According to r2SCAN+rVV10, C2H9AgN2O2 [P21/c] has an energy separation ΔE to the next valence band of 0.00 eV.
According to r2SCAN+rVV10, C14H20N2O2S [P2_1] has an energy separation ΔE to the next valence band of 0.07 eV.
According to r2SCAN+rVV10, SmRbGeS4 [P2_1/m] has an energy separation ΔE to the next valence band of 0.25 eV.
At the DFT-r2SCAN level, InLaO3 [R-3c] shows an energy separation ΔE to the next valence band of 0.00 eV.
At the r2SCAN+rVV10 level, CuRb2Cs3Sb2 [R-3m] shows an energy separation ΔE to the next valence band of 0.30 eV.
According to DFT-r2SCAN, Al7InLa8O24 [Pm-3m] has an energy separation ΔE to the next valence band of 0.00 eV.
At the DFT-r2SCAN level, MoTaBa2N5 [Cmc2_1] shows an energy separation ΔE to the next valence band of 0.14 eV.
At the r2SCAN+rVV10 level, C4H8B8N2 [C2/c] shows an energy separation ΔE to the next valence band of 0.00 eV.
At the DFT-r2SCAN level, K2SeCl2F4 [I4/mmm] shows an energy separation ΔE to the next valence band of 1.52 eV.
According to DFT-r2SCAN, RhTcTiGe [F-43m] has an energy separation ΔE to the next valence band of 0.00 eV.
According to DFT-r2SCAN, Li3SbS4 [I-42m] has an energy separation ΔE to the next valence band of 0.00 eV.
According to r2SCAN+rVV10, C17H13NO [P-1] has an energy separation ΔE to the next valence band of 0.12 eV.
According to r2SCAN+rVV10, C16H32N2O9 [C2] has an energy separation ΔE to the next valence band of 0.11 eV.
At the DFT-r2SCAN level, BaSrCaWO6 [P222] shows an energy separation ΔE to the next valence band of 0.00 eV.
At the r2SCAN+rVV10 level, Rb3HI2 [P-3m1] shows an energy separation ΔE to the next valence band of 0.96 eV.
At the r2SCAN+rVV10 level, H2Te2S4 [P1] shows an energy separation ΔE to the next valence band of 0.26 eV.
At the r2SCAN+rVV10 level, orthorhombic SiS2 shows an energy separation ΔE to the next valence band of 0.81 eV.
At the DFT-r2SCAN level, AgAsS2 [C2/c] shows an energy separation ΔE to the next valence band of 0.12 eV.
According to DFT-r2SCAN, Rb2AgCuF8 [Immm] has an energy separation ΔE to the next valence band of 0.08 eV.
According to r2SCAN+rVV10, Sn2KSe4 [Cm] has an energy separation ΔE to the next valence band of 0.25 eV.
According to DFT-r2SCAN, Cu3KSe2 [C2/m] has an energy separation ΔE to the next valence band of 0.00 eV.
At the r2SCAN+rVV10 level, MgCaSrSbP [Cmc2_1] shows an energy separation ΔE to the next valence band of 0.20 eV.
According to DFT-r2SCAN, YDyN2 [P4/mmm] has an energy separation ΔE to the next valence band of 0.00 eV.
At the DFT-r2SCAN level, BiAgSeF2 [Cmcm] shows an energy separation ΔE to the next valence band of 0.55 eV.
According to DFT-r2SCAN, half-Heusler ZrFeTe has an energy separation ΔE to the next valence band of 0.00 eV.
According to DFT-r2SCAN, NpPbBO6 [C2] has an energy separation ΔE to the next valence band of 0.60 eV.
At the r2SCAN+rVV10 level, Rb5GeP3 [Pnma] shows an energy separation ΔE to the next valence band of 0.00 eV.
At the DFT-r2SCAN level, Cu2CaSrAs2 [P-3m1] shows an energy separation ΔE to the next valence band of 0.00 eV.
At the DFT-r2SCAN level, Na2LaCO7P [P2_1/m] shows an energy separation ΔE to the next valence band of 0.00 eV.
According to r2SCAN+rVV10, La4N2Te2S [C2/m] has an energy separation ΔE to the next valence band of 0.30 eV.
According to r2SCAN+rVV10, BP4S3Br3 [P2_1/m] has an energy separation ΔE to the next valence band of 0.00 eV.
At the DFT-r2SCAN level, CdSeO4·H2O [P2_1/c] shows an energy separation ΔE to the next valence band of 0.04 eV.